Computed values

At the PET-OMat-S (machine-learned potential) level, Ti₄Ag₇Au [I4mm, tetragonal] (remark: doubtful: the cell and its end members may not have kept one structure) shows a TiAg₂–TiAu₂ mixing energy (P4/nmm endmembers as reference) of 13.13 meV atom⁻¹.